Calculated properties

Q: What does r²SCAN with independent particles and HSE06's gap, at long wavelengths give for monoclinic ordered CuInTe0.5S1.5 [C2]?
A: The zero-frequency birefringence at the independent-particle level is 0.056 and the static refractive index in the independent-particle approximation is 2.90.

Task: estimate the r²SCAN with independent particles and HSE06's gap, at long wavelengths result for La3BeTiS7 [P63].
Answer: zero-frequency birefringence at the independent-particle level 0.487 and static refractive index in the independent-particle approximation 2.66

Q: What does r²SCAN with independent particles and HSE06's gap, at long wavelengths give for tetragonal garnet CaGeO3?
A: The zero-frequency birefringence at the independent-particle level is 0.000 and the static refractive index in the independent-particle approximation is 1.80.

Q: What does r²SCAN with independent particles and HSE06's gap, at long wavelengths give for hexagonal FrH [P6_3/mmc]?
A: The zero-frequency birefringence at the independent-particle level is 0.010 and the static refractive index in the independent-particle approximation is 1.66.

Q: What does r²SCAN with independent particles and HSE06's gap, at long wavelengths give for trigonal GaSe [P-3m1]?
A: The zero-frequency birefringence at the independent-particle level is 0.009 and the static refractive index in the independent-particle approximation is 2.72.
As measured, GaSe (hexagonal, P-6m2) has a size of the birefringence of 0.34 (approximate). As measured, GaSe (phase not stated) has a refractive index of 2.75 (single crystal, at 1547 nm).

Q: What does r²SCAN+rVV10 with independent particles and HSE06's gap, at long wavelengths give for orthorhombic K2Te2 [Pbam]?
A: The zero-frequency birefringence at the independent-particle level is 1.022 and the static refractive index in the independent-particle approximation is 2.61.

Task: estimate the r²SCAN with independent particles and HSE06's gap, at long wavelengths result for rhombohedral InSe [R3m].
Answer: zero-frequency birefringence at the independent-particle level 0.207 and static refractive index in the independent-particle approximation 2.79

Task: estimate the r²SCAN with independent particles and HSE06's gap, at long wavelengths result for monoclinic GaN3 [C2/c].
Answer: zero-frequency birefringence at the independent-particle level 0.755 and static refractive index in the independent-particle approximation 2.28

Q: What does r²SCAN with independent particles and HSE06's gap, at long wavelengths give for orthorhombic ordered KTe0.5Se0.5 [Pnma]?
A: The zero-frequency birefringence at the independent-particle level is 0.858 and the static refractive index in the independent-particle approximation is 2.41.

Task: estimate the r²SCAN+rVV10 with independent particles and HSE06's gap, at long wavelengths result for Mg2HgTe3 [Cc].
Answer: zero-frequency birefringence at the independent-particle level 0.024 and static refractive index in the independent-particle approximation 2.57

Q: What does r²SCAN+U with independent particles and r²SCAN+U's gap, at long wavelengths give for monoclinic La5O12W2 [C2/m]?
A: The zero-frequency birefringence at the independent-particle level is 0.388 and the static refractive index in the independent-particle approximation is 2.28.

Task: estimate the r²SCAN with independent particles and G0W0's gap, at long wavelengths result for cubic BIr [F-43m].
Answer: zero-frequency birefringence at the independent-particle level 0.000 and static refractive index in the independent-particle approximation 7.14

Task: estimate the r²SCAN with independent particles and G0W0's gap, at long wavelengths result for triclinic O15Zr8 [P1].
Answer: zero-frequency birefringence at the independent-particle level 0.110 and static refractive index in the independent-particle approximation 2.25

Q: What does r²SCAN+U with independent particles and r²SCAN+U's gap, at long wavelengths give for rhombohedral CaMnO3 [R-3]?
A: The zero-frequency birefringence at the independent-particle level is 0.173 and the static refractive index in the independent-particle approximation is 2.37.

Q: What does r²SCAN+U with independent particles and r²SCAN+U's gap, at long wavelengths give for monoclinic La2O6TiV [P2_1/c]?
A: The zero-frequency birefringence at the independent-particle level is 0.026 and the static refractive index in the independent-particle approximation is 2.72.

Q: What does r²SCAN with independent particles and HSE06's gap, at long wavelengths give for rhombohedral ordered AgTa0.5Nb0.5O3 [R3]?
A: The zero-frequency birefringence at the independent-particle level is 0.058 and the static refractive index in the independent-particle approximation is 2.30.

Q: What does r²SCAN with independent particles and HSE06's gap, at long wavelengths give for Y4Si3H4Br4F10 [P-1]?
A: The zero-frequency birefringence at the independent-particle level is 0.235 and the static refractive index in the independent-particle approximation is 1.80.

Task: estimate the r²SCAN with independent particles and HSE06's gap, at long wavelengths result for orthorhombic I2InK [Pnma].
Answer: zero-frequency birefringence at the independent-particle level 0.708 and static refractive index in the independent-particle approximation 2.36

Q: What does r²SCAN+U with independent particles and r²SCAN+U's gap, at long wavelengths give for Ti2O3 [Pbca]?
A: The zero-frequency birefringence at the independent-particle level is 0.134 and the static refractive index in the independent-particle approximation is 2.61.

Q: What does r²SCAN with independent particles and HSE06's gap, at long wavelengths give for Si3F10 [P1]?
A: The zero-frequency birefringence at the independent-particle level is 0.144 and the static refractive index in the independent-particle approximation is 1.34.

Task: estimate the r²SCAN+rVV10 with independent particles and HSE06's gap, at long wavelengths result for MgP8Te [P21/m].
Answer: zero-frequency birefringence at the independent-particle level 0.640 and static refractive index in the independent-particle approximation 3.03

Task: estimate the r²SCAN+rVV10 with independent particles and HSE06's gap, at long wavelengths result for orthorhombic BaK4O12U3 [Fmm2].
Answer: zero-frequency birefringence at the independent-particle level 0.027 and static refractive index in the independent-particle approximation 1.86

Q: What does r²SCAN with independent particles and HSE06's gap, at long wavelengths give for trigonal CuSbSeTe [P3m1]?
A: The zero-frequency birefringence at the independent-particle level is 0.872 and the static refractive index in the independent-particle approximation is 4.82.

Task: estimate the r²SCAN+U with independent particles and r²SCAN+U's gap, at long wavelengths result for CaMoO3 [Pnma].
Answer: zero-frequency birefringence at the independent-particle level 0.115 and static refractive index in the independent-particle approximation 2.47

Q: What does r²SCAN with independent particles and HSE06's gap, at long wavelengths give for lithium niobite (LiNbO2)?
A: The zero-frequency birefringence at the independent-particle level is 0.954 and the static refractive index in the independent-particle approximation is 2.79.

Task: estimate the r²SCAN with independent particles and HSE06's gap, at long wavelengths result for sillenite Bi12O20Ti.
Answer: zero-frequency birefringence at the independent-particle level 0.000 and static refractive index in the independent-particle approximation 2.31
Measurements on Bi12O20Ti (I23) find a refractive index of 2.65 (sillenite, single crystal).

Task: estimate the r²SCAN with independent particles and HSE06's gap, at long wavelengths result for scheelite-type MoO4Pb.
Answer: zero-frequency birefringence at the independent-particle level 0.081 and static refractive index in the independent-particle approximation 2.27
When it is measured, the size of the birefringence is 0.122 (wulfenite, at 589 nm) and the refractive index is 2.39 (at 633 nm).

Q: What does r²SCAN+rVV10 with independent particles and HSE06's gap, at long wavelengths give for hexagonal ordered MgTe0.5S0.5 [P6_3/mmc]?
A: The zero-frequency birefringence at the independent-particle level is 0.006 and the static refractive index in the independent-particle approximation is 2.55.

Q: What does r²SCAN with independent particles and HSE06's gap, at long wavelengths give for rhombohedral Ba11O33Sb6Zr5 [R3m]?
A: The zero-frequency birefringence at the independent-particle level is 0.021 and the static refractive index in the independent-particle approximation is 2.15.

Q: What does r²SCAN with independent particles and HSE06's gap, at long wavelengths give for Be4Si11H21 [P-1]?
A: The zero-frequency birefringence at the independent-particle level is 0.415 and the static refractive index in the independent-particle approximation is 1.97.

Task: estimate the r²SCAN+D4 with independent particles and HSE06's gap, at long wavelengths result for orthorhombic Ge11S14 [Amm2].
Answer: zero-frequency birefringence at the independent-particle level 0.239 and static refractive index in the independent-particle approximation 2.54

Q: What does an independent-particle absorption spectrum (r²SCAN, shifted to HSE06's gap) give for zinc-blende GeSi [F-43m]?
A: The zero-frequency birefringence at the independent-particle level is 0.000, the variation of the optical absorption onset with polarisation is 0.00 eV, the static refractive index in the independent-particle approximation is 3.42, the ε∞ (IPA) is 11.72 and the calculated offset of the absorption edge above Eg is 1.87 eV.